According to DFT (r2SCAN), intermetallic ZrRhPd<sub>2</sub> in P4/mmm has a main component V<sub>zz</sub> of the EFG tensor at Zr of 0.74 ×10²¹ V/m², an EFG asymmetry (Zr) of 0.00, a magnitude of e²qQ/h at the Zr site of 3.16 MHz, a highest nuclear quadrupole resonance frequency of zirconium of 0.947 MHz, a main component V<sub>zz</sub> of the EFG tensor at Rh of -5.85 ×10²¹ V/m² and an EFG asymmetry (Rh) of 0.00.

At the r2SCAN+rVV10 level, rubidium iron zirconium selenide (RbFeZrSe<sub>3</sub>) in P2<sub>1</sub>/m shows a main component V<sub>zz</sub> of the EFG tensor at Zr of 1.82 ×10²¹ V/m², an EFG asymmetry (Zr) of 0.33, a magnitude of e²qQ/h at the Zr site of 7.74 MHz and a highest nuclear quadrupole resonance frequency of zirconium of 2.28 MHz.

At the DFT (r2SCAN) level, manganese ruthenium silicide (MnRu<sub>6</sub>Si<sub>5</sub>) in Cmmm shows a main component V<sub>zz</sub> of the EFG tensor at Mn of -0.97 ×10²¹ V/m², an EFG asymmetry (Mn) of 0.31, a magnitude of e²qQ/h at the Mn site of 7.76 MHz and a highest nuclear quadrupole resonance frequency of manganese of 2.29 MHz.

According to r2SCAN+rVV10, CsK<sub>2</sub>SbS<sub>4</sub> in I-42m has a main component V<sub>zz</sub> of the EFG tensor at Cs of -6.94 ×10²¹ V/m², an EFG asymmetry (Cs) of 0.00, a magnitude of e²qQ/h at the Cs site of 0.575 MHz, a highest nuclear quadrupole resonance frequency of cesium of 0.123 MHz, a main component V<sub>zz</sub> of the EFG tensor at K of 3.43 ×10²¹ V/m² and an EFG asymmetry (K) of 0.00.

At the DFT (r2SCAN) level, intermetallic FeCo<sub>5</sub>Pt<sub>12</sub> in Cmmm shows a main component V<sub>zz</sub> of the EFG tensor at Fe of -1.11 ×10²¹ V/m² and an EFG asymmetry (Fe) of 0.06.

According to DFT (r2SCAN), Li2PbMgCl6 in R3 has a main component V<sub>zz</sub> of the EFG tensor at Pb of 4.76 ×10²¹ V/m², an EFG asymmetry (Pb) of 0.00, a main component V<sub>zz</sub> of the EFG tensor at Mg of 0.055 ×10²¹ V/m², an EFG asymmetry (Mg) of 0.00, a magnitude of e²qQ/h at the Mg site of 0.265 MHz and a highest nuclear quadrupole resonance frequency of magnesium of 0.080 MHz.

At the r2SCAN+rVV10 level, La<sub>3</sub>Te<sub>2</sub>S in C2/m shows a main component V<sub>zz</sub> of the EFG tensor at S of 0.14 ×10²¹ V/m², an EFG asymmetry (S) of 0.62, a magnitude of e²qQ/h at the S site of 0.231 MHz and a highest nuclear quadrupole resonance frequency of sulfur of 0.123 MHz.

At the r2SCAN+rVV10 level, LaRhBi3 in Pbcm shows a main component V<sub>zz</sub> of the EFG tensor at La of 3.18 ×10²¹ V/m², an EFG asymmetry (La) of 0.76, a magnitude of e²qQ/h at the La site of 15.8 MHz, a highest nuclear quadrupole resonance frequency of lanthanum of 3.19 MHz, a main component V<sub>zz</sub> of the EFG tensor at Rh of 1.44 ×10²¹ V/m² and an EFG asymmetry (Rh) of 0.08.

According to r2SCAN+rVV10, orthorhombic GaLiCs2P2 in Ibam has a main component V<sub>zz</sub> of the EFG tensor at P of -4.71 ×10²¹ V/m² and an EFG asymmetry (P) of 0.33.

According to r2SCAN+rVV10, C<sub>14</sub>H<sub>11</sub>NO<sub>2</sub> in P-1 has a main component V<sub>zz</sub> of the EFG tensor at N of -4.20 ×10²¹ V/m², an EFG asymmetry (N) of 0.87, a magnitude of e²qQ/h at the N site of 2.07 MHz and a highest nuclear quadrupole resonance frequency of nitrogen of 2.01 MHz.

At the DFT (r2SCAN) level, yttrium indium nitride (Y<sub>2</sub>InN) in R-3m shows a main component V<sub>zz</sub> of the EFG tensor at Y of 1.94 ×10²¹ V/m², an EFG asymmetry (Y) of 0.00, a main component V<sub>zz</sub> of the EFG tensor at In of -30.8 ×10²¹ V/m², an EFG asymmetry (In) of 0.00, a magnitude of e²qQ/h at the In site of 575 MHz and a highest nuclear quadrupole resonance frequency of indium of 95.9 MHz.

According to r2SCAN+rVV10, C<sub>28</sub>H<sub>28</sub>CoN<sub>2</sub>O<sub>6</sub> in P-1 has a main component V<sub>zz</sub> of the EFG tensor at N of -7.54 ×10²¹ V/m², an EFG asymmetry (N) of 0.10, a magnitude of e²qQ/h at the N site of 3.73 MHz, a highest nuclear quadrupole resonance frequency of nitrogen of 2.89 MHz, a main component V<sub>zz</sub> of the EFG tensor at Co of -11.6 ×10²¹ V/m² and an EFG asymmetry (Co) of 0.75.

According to DFT (r2SCAN), intermetallic La<sub>2</sub>CuSn<sub>3</sub> in Cm has a main component V<sub>zz</sub> of the EFG tensor at Cu of 1.93 ×10²¹ V/m², an EFG asymmetry (Cu) of 0.04, a magnitude of e²qQ/h at the Cu site of 10.2 MHz and a highest nuclear quadrupole resonance frequency of copper of 5.13 MHz.

According to r2SCAN+U, calcium cobalt ruthenium oxide (CaCoRuO<sub>6</sub>) in P312 has a main component V<sub>zz</sub> of the EFG tensor at Ca of -0.175 ×10²¹ V/m², an EFG asymmetry (Ca) of 0.14, a magnitude of e²qQ/h at the Ca site of 0.173 MHz, a highest nuclear quadrupole resonance frequency of calcium of 0.037 MHz, a main component V<sub>zz</sub> of the EFG tensor at Co of 0.35 ×10²¹ V/m² and an EFG asymmetry (Co) of 0.35.

At the DFT (r2SCAN) level, Zr6PdIn in I4/mmm shows a main component V<sub>zz</sub> of the EFG tensor at Pd of -3.03 ×10²¹ V/m², an EFG asymmetry (Pd) of 0.00, a magnitude of e²qQ/h at the Pd site of 48.3 MHz, a highest nuclear quadrupole resonance frequency of palladium of 14.5 MHz, a main component V<sub>zz</sub> of the EFG tensor at In of -10.5 ×10²¹ V/m² and an EFG asymmetry (In) of 0.00.

According to DFT (r2SCAN), scandium titanium sulfide (ScTi<sub>2</sub>S<sub>4</sub>) in C2/m has a main component V<sub>zz</sub> of the EFG tensor at Sc of -3.39 ×10²¹ V/m², an EFG asymmetry (Sc) of 0.12, a magnitude of e²qQ/h at the Sc site of 18.0 MHz, a highest nuclear quadrupole resonance frequency of scandium of 3.86 MHz, a main component V<sub>zz</sub> of the EFG tensor at Ti of -2.87 ×10²¹ V/m² and an EFG asymmetry (Ti) of 0.10.

At the r2SCAN+rVV10 level, RbIrTe2 in R-3m shows a main component V<sub>zz</sub> of the EFG tensor at Rb of -4.29 ×10²¹ V/m², an EFG asymmetry (Rb) of 0.00, a magnitude of e²qQ/h at the Rb site of 13.9 MHz, a highest nuclear quadrupole resonance frequency of rubidium of 6.93 MHz, a main component V<sub>zz</sub> of the EFG tensor at Te of -14.3 ×10²¹ V/m² and an EFG asymmetry (Te) of 0.00.

At the DFT (r2SCAN) level, intermetallic MgNiPt<sub>2</sub> in Cmmm shows a main component V<sub>zz</sub> of the EFG tensor at Mg of -0.69 ×10²¹ V/m², an EFG asymmetry (Mg) of 0.43, a magnitude of e²qQ/h at the Mg site of 3.30 MHz, a highest nuclear quadrupole resonance frequency of magnesium of 0.958 MHz, a main component V<sub>zz</sub> of the EFG tensor at Ni of -2.39 ×10²¹ V/m² and an EFG asymmetry (Ni) of 0.35.

According to DFT (r2SCAN), Li3GaF6 in Pna21 has a main component V<sub>zz</sub> of the EFG tensor at Ga of 1.90 ×10²¹ V/m², an EFG asymmetry (Ga) of 0.33, a magnitude of e²qQ/h at the Ga site of 7.85 MHz and a highest nuclear quadrupole resonance frequency of gallium of 3.99 MHz.

At the DFT (r2SCAN) level, La2Pd5Si2 in P4/mmm shows a main component V<sub>zz</sub> of the EFG tensor at Si of 2.69 ×10²¹ V/m² and an EFG asymmetry (Si) of 0.00.

According to DFT (r2SCAN), intermetallic Ca<sub>4</sub>Pt in Pm-3m has a main component V<sub>zz</sub> of the EFG tensor at Pt of 0.00 ×10²¹ V/m².

According to DFT (r2SCAN), tantalum niobium carbide (Ta<sub>3</sub>NbC) in C2/m has a main component V<sub>zz</sub> of the EFG tensor at Nb of 3.40 ×10²¹ V/m², an EFG asymmetry (Nb) of 0.06, a magnitude of e²qQ/h at the Nb site of 26.3 MHz, a highest nuclear quadrupole resonance frequency of niobium of 4.38 MHz, a main component V<sub>zz</sub> of the EFG tensor at C of -0.96 ×10²¹ V/m² and an EFG asymmetry (C) of 0.13.

According to DFT (r2SCAN), L12 ScPd<sub>3</sub> in Pm-3m has a main component V<sub>zz</sub> of the EFG tensor at Sc of 0.00 ×10²¹ V/m².

At the DFT (r2SCAN) level, intermetallic CaRhIn<sub>4</sub> in Cmcm shows a main component V<sub>zz</sub> of the EFG tensor at Ca of 2.17 ×10²¹ V/m², an EFG asymmetry (Ca) of 0.07, a magnitude of e²qQ/h at the Ca site of 2.14 MHz, a highest nuclear quadrupole resonance frequency of calcium of 0.458 MHz, a main component V<sub>zz</sub> of the EFG tensor at Rh of 2.63 ×10²¹ V/m² and an EFG asymmetry (Rh) of 0.72.

According to DFT (r2SCAN), intermetallic LaYRu<sub>2</sub>Zn in Imm2 has a main component V<sub>zz</sub> of the EFG tensor at Ru of -9.41 ×10²¹ V/m², an EFG asymmetry (Ru) of 0.46, a magnitude of e²qQ/h at the Ru site of 105 MHz, a highest nuclear quadrupole resonance frequency of ruthenium of 30.2 MHz, a main component V<sub>zz</sub> of the EFG tensor at Zn of 9.23 ×10²¹ V/m² and an EFG asymmetry (Zn) of 0.57.

According to DFT (r2SCAN), intermetallic Ti<sub>5</sub>Pd<sub>4</sub>Zn in Pmmm has a main component V<sub>zz</sub> of the EFG tensor at Zn of -4.67 ×10²¹ V/m², an EFG asymmetry (Zn) of 0.31, a magnitude of e²qQ/h at the Zn site of 13.8 MHz and a highest nuclear quadrupole resonance frequency of zinc of 4.06 MHz.

At the r2SCAN+U level, LiNiSi<sub>4</sub>O<sub>10</sub> in P2/c shows a main component V<sub>zz</sub> of the EFG tensor at Li of 0.05 ×10²¹ V/m², an EFG asymmetry (Li) of 0.87, a magnitude of e²qQ/h at the Li site of 0.048 MHz, a highest nuclear quadrupole resonance frequency of lithium of 0.027 MHz, a main component V<sub>zz</sub> of the EFG tensor at Ni of -3.65 ×10²¹ V/m² and an EFG asymmetry (Ni) of 0.75.

According to DFT (r2SCAN), lanthanum palladium zinc silicide (La<sub>3</sub>Pd<sub>2</sub>Zn<sub>2</sub>Si<sub>4</sub>) in Immm has a main component V<sub>zz</sub> of the EFG tensor at Pd of 0.87 ×10²¹ V/m², an EFG asymmetry (Pd) of 0.27, a magnitude of e²qQ/h at the Pd site of 13.9 MHz, a highest nuclear quadrupole resonance frequency of palladium of 4.10 MHz, a main component V<sub>zz</sub> of the EFG tensor at Zn of 3.08 ×10²¹ V/m² and an EFG asymmetry (Zn) of 0.30.

According to r2SCAN+rVV10, barium gold oxide (Ba<sub>3</sub>AuO) in C2/m has a main component V<sub>zz</sub> of the EFG tensor at O of 2.68 ×10²¹ V/m², an EFG asymmetry (O) of 0.19, a magnitude of e²qQ/h at the O site of 1.66 MHz and a highest nuclear quadrupole resonance frequency of oxygen of 0.493 MHz.

At the r2SCAN+U level, SrTi2Nb2O6 in P4/mmm shows a main component V<sub>zz</sub> of the EFG tensor at Sr of -1.24 ×10²¹ V/m², an EFG asymmetry (Sr) of 0.00, a magnitude of e²qQ/h at the Sr site of 9.16 MHz, a highest nuclear quadrupole resonance frequency of strontium of 1.53 MHz, a main component V<sub>zz</sub> of the EFG tensor at Ti of -5.36 ×10²¹ V/m² and an EFG asymmetry (Ti) of 0.00.

At the r2SCAN+U+rVV10 level, TlCuScBr6 in C2 shows a main component V<sub>zz</sub> of the EFG tensor at Sc of -1.65 ×10²¹ V/m², an EFG asymmetry (Sc) of 0.58, a magnitude of e²qQ/h at the Sc site of 8.77 MHz and a highest nuclear quadrupole resonance frequency of scandium of 1.81 MHz.

At the DFT (r2SCAN) level, strontium vanadium nitride (Sr<sub>2</sub>VN<sub>3</sub>) in Cmce shows a main component V<sub>zz</sub> of the EFG tensor at V of 3.35 ×10²¹ V/m², an EFG asymmetry (V) of 0.47, a magnitude of e²qQ/h at the V site of 4.21 MHz and a highest nuclear quadrupole resonance frequency of vanadium of 0.881 MHz.